compound; space group; system; functional; remark; result; measured
HfZrSbAs; #186; -; MS2; -; electronic DOS in a window of about ±0.4 eV centered on the Fermi energy 0.287 states/eV per atom; -
Cs2KYBr6; P4/mmm; P4/mmm order with 33% unlike pairs; SevenNet-0+D3(BJ) (machine-learned potential); -; average volume per atom 40.4 Å³/atom; -
Hf2NbSn; Cmcm; -; DFT-LDA; doubtful: it includes the strain energy of another functional's geometry; enthalpy of formation -0.28 eV/atom; -
potassium lithium gallium fluoride (K2LiGaF6); #225; -; HSE06 hybrid DFT; -; calculated min. direct gap 8.823 eV; -
C3H5AuFN; #11; -; r2SCAN+D4+SOC; -; calculated Eg 3.66 eV; -
KNi2Se2; I4/mmm; -; HSE06 hybrid DFT; doubtful: it relaxed to a cell whose proportions differ from the given one's by over 8%; enthalpy of formation -0.52 eV/atom; -
cobalt telluride (Co2Te); #63; -; optB86b-vdW; -; "electronic DOS in a window of about ±0.2 eV centered on the Fermi energy 0.775 states/eV per atom; spin polarisation in the vicinity of the Fermi level 18.05 %; highest spin moment of any atom 1.308 μ_B"; -
Mg8TiSi3O16; #6; -; revTPSS; -; electron effective mass m* 0.69 mₑ; -
iron copper nitride (Fe3CuN); #221; -; r2SCAN+SOC; -; "electronic DOS in a window of about ±0.2 eV centered on the Fermi energy 0.651 states/eV per atom; highest spin moment of any atom 2.702 μ_B; max. abs. orbital moment on a single atom 0.059 μ_B"; -
barium lanthanum oxide (Ba2La2O5); #123; on the lattice of Ba2Y2O5; TM; -; calculated min. direct gap 1.849 eV; -
Li2Ba2AsBi; P-6m2; -; DFT (PBEsol); -; "elastic stiffness constant C13 20.99 GPa; elastic stiffness constant C33 47.90 GPa; elastic stiffness constant C44 27.80 GPa; Poisson's ratio (Voigt–Reuss–Hill average) 0.204; polycrystalline longitudinal elastic wave velocity vl 3.519 km s⁻¹; vt (polycrystal) 2.146 km s⁻¹"; -
C4H20B4Cl2N2O6; #2; at 2 GPa; HSE06+D3; -; "length of lattice vector a 4.848 Å; b 8.528 Å; lattice parameter c 8.810 Å; mass density 1.600 g/cc; mean NN distance 1.149 Å; shortest Cl nearest-neighbour distance 2.034 Å"; -
MgZnIn4Se8; R3m; -; DFT (PBEsol); -; enthalpy of formation -0.59 eV/atom; -
Ga3Al2N3As2; #8; on the lattice of Ga3Al2N3P2; r2SCAN meta-GGA; -; "mean NN distance 2.012 Å; average of the 4 shortest interatomic distances from the As site 2.335 Å"; -
BiSbTe; #62; -; WC; -; calculated Eg 0.00 eV; -
zirconium platinum boride (Zr2Pt6B); #225; -; AM05; -; electronic DOS in a window of about ±0.2 eV centered on the Fermi energy 1.103 states/eV per atom; -
calcium bismuth sulfide (CaBi2S4); #166; -; N12-SX; -; calculated Eg 2.03 eV; -
PbGe3SSe3; #8; -; HSE06 hybrid DFT; -; calculated min. direct gap 0.875 eV; -
magnesium cadmium zinc oxide (MgCd2Zn2O5); #21; -; MACE-MPA-0 (machine-learned potential); -; bulk modulus B 107 GPa; -
Mn-Co-Al compound Mn3Co4Al; #65; +2.25% biaxial strain in the (001) plane; MACE-MPA-0 (machine-learned potential); -; "E_strain 10.07 meV per atom; mean in-plane stress (negative in compression) 6.039 GPa"; -
bcc Sn; #229; -; r2SCAN meta-GGA; -; "mass density 7.350 g/cc; mean NN distance 3.266 Å; length of lattice vector a 3.771 Å; minimum distance from Sn to any other atom 3.266 Å"; Sn (white tin (β, body-centred tetragonal), I41/amd): density 7.3 g/cm³
tungsten boride (W2B); #140; at 9 GPa; r2SCAN+SOC; -; electronic DOS in a window of about ±0.2 eV centered on the Fermi energy 0.510 states/eV per atom; -
Ga5NPAs3; #1; Cm order with 42% unlike pairs; HSE06 hybrid DFT; -; calculated Eg 0.67 eV; -
Fe2P2N3Br3; #1; -; rVV10; -; net spin moment 0.00 μB per atom; -
vanadium gallium carbide (V2GaC); #194; -1% uniaxial strain along [1-100]; PET-MAD-S 1.6 (machine-learned potential); -; average volume per atom 11.7 Å³/atom; -
Fe-Al-Ga compound Fe12Al3Ga; #44; spins ferromagnetic; DFT (PBEsol); -; net spin moment 1.59 μB per atom; -
BaSr3SeTe3; Amm2; +2% biaxial strain in the (010) plane, other dimensions held; mTASK; -; orientationally averaged effective hole mass (harmonic average) 0.575 mₑ; -
barium ruthenium iron oxide (Ba2RuFeO6); #225; +1.5% uniaxial strain along [111], other dimensions held; DFT (PBEsol); -; "electronic DOS in a window of about ±0.2 eV centered on the Fermi energy 0.691 states/eV per atom; spin polarisation in the vicinity of the Fermi level 59.82 %; highest spin moment of any atom 3.754 μ_B; E_strain -2.978 meV per atom; uniaxial stress (tension positive) 3.360 GPa"; -
W2Si3Ge; Amm2; -; DFT (PBEsol); -; electronic DOS in a window of about ±0.2 eV centered on the Fermi energy 0.115 states/eV per atom; -
VSe; P63/mmc; +2.4% biaxial strain in the (10-10) plane; r2SCAN meta-GGA; not the ground state; "highest spin moment of any atom 2.729 μ_B; mean in-plane stress (negative in compression) 3.330 GPa"; -
Cu2MnHfS4; Fmm2; -; PBEsol+U; -; electron effective mass m* 0.58 mₑ; -
AgSbGa2S5; -; 2D form, +1% biaxial strain in its plane; r2SCAN meta-GGA; doubtful: the k-mesh, or the interpolation on it, may be too coarse; E_vac − EF 3.87 eV; -